Computed values

With HISS, we obtain for PbCoRhTi (space group F-43m) (remark: not the ground state) a net moment of 0.50 μB/atom.

Calculations on HgAgS (space group Ima2) with SCAN+rVV10 yield an energy of formation of -0.07 eV/atom.

Calculations on Ga2Al2B3As7 (space group R3m) (at 10 GPa) with DFT-PBEsol yield a volume of 17.0 Å³/atom.

With DFT-PBEsol, we obtain for TiW2CrN4 (space group P3m1) a volume of 9.4 Å³/atom.

Calculations on RuFeIr4 (space group Pmmm) with DFT-PBEsol yield a calculated band gap of 0.00 eV.

With PET-OMAD-S (machine-learned potential), we obtain for AlIn3N2As2 (space group Pmm2) a volume of 19.6 Å³/atom.

With PET-OMat-S (machine-learned potential), we obtain for Au3Ir (space group Pm-3m) a lowest optical phonon at the zone centre (negative if imaginary) of 89.23 cm⁻¹.

Calculations on Mn3LaO4 (space group Pm-3n) with DFT-HSE06 yield a bulk modulus of 139 GPa.

Calculations on LaGeTaO6 (space group P42nm) with OFR2 yield a calculated smallest direct gap of 2.810 eV.

With DFT-PBEsol, we obtain for HgCdSTe (space group R3m) an elastic constant C44 of 11.99 GPa, a Poisson's ratio (Hill average) of 0.364, a longitudinal speed of sound in a polycrystal of 3.178 km/s, a transverse speed of sound in a polycrystal of 1.468 km/s and an elastic Debye temperature of 159.0 K.

With DFT-HSE06, we obtain for GeSnTe2 (space group P4/mmm) a volume of 29.3 Å³/atom.

Calculations on Cu5Co6Nb (space group Cmmm) with DFT-HSE06 (remark: doubtful: it relaxed to a cell whose proportions differ from the given one's by over 8%) yield a net moment of 0.88 μB/atom.

With DFT (LDA), we obtain for AuCuBa4Sb2 (space group P4/mmm) (same cell size and shape as Ba4CuAuAs2) (remark: doubtful: the gap is so narrow that the bands may be inverted) a hole mass (harmonic mean over directions) of 0.114 m_e.

Calculations on Mo2RhAg5 (space group Amm2) with PET-OMat-S (machine-learned potential) (remark: without LO-TO splitting) yield a top optical phonon of 195 cm-1.

Calculations on C10H8N2Te2 (space group P21/c) with HSE06+D3(BJ) yield a calculated smallest direct gap of 3.236 eV.

Calculations on Zn6Ir3Ta2Hf (space group Cmm2) with DFT-HSE06 (remark: doubtful: it includes the strain energy of another functional's geometry) yield an energy of formation of -0.35 eV/atom.

With DFT (LDA), we obtain for SbAlO3 (space group R3m) (remark: doubtful: it includes the strain energy of another functional's geometry) an energy of formation of -2.41 eV/atom.

With TPSS, we obtain for VNb2CN2 (space group P-3m1) a volume of 10.3 Å³/atom.

Calculations on AgMo4 (space group I4/m) with EAM (force field) yield a volume of 16.2 Å³/atom.

Calculations on BaTiAs2O8 (space group C2/m) with DD-PBE0 yield a calculated band gap of 5.32 eV.

Calculations on Al2Tl2Se3S (space group Pm) with TPSSh yield a calculated band gap of 2.53 eV.

With DFT-PBEsol, we obtain for Ni4Fe3Cr2 (space group C2/m) (remark: doubtful) a volume of 10.7 Å³/atom.

With PET-OMat-S (machine-learned potential), we obtain for Mo2Ti3C2N3 (space group R3m) a volume of 10.0 Å³/atom.

With DFT-r2SCAN, we obtain for Ti2SrPbO6 (space group P4/mmm) (external pressure of 6 GPa) a change in volume of -2.913 %.

With DFT-PBEsol, we obtain for In3N2Sb (space group P31m) a volume of 20.7 Å³/atom.

With DFT-HSE06, we obtain for ZnAu2Ba2 (space group C2/m) a calculated band gap of 0.00 eV.

With BEEF-vdW, we obtain for Ni2PdPt2Fe2 (space group C2/m) (+0.5% uniaxial deformation along [001]) a density of states within about 0.2 eV of the Fermi level of 0.847 states/eV per atom, a spin polarisation near the Fermi level of -60.79 % and a largest spin moment on one atom of 2.880 μB.

With revTPSS, we obtain for Si2PN3 (space group P21) a calculated band gap of 2.07 eV.

Calculations on Mg2STe (space group Cm) with DFT-HSE06 yield a calculated band gap of 2.31 eV.

Calculations on UB2C (space group R-3m) with DFT-PBEsol yield a volume of 10.7 Å³/atom.

With MACE-MPA-0 (machine-learned potential), we obtain for Rh2SrSe6 (space group P-31m) a bulk modulus of 56 GPa.

Calculations on NbRu5Al4 (space group P4/mmm) with TM yield an energy of formation of -0.62 eV/atom.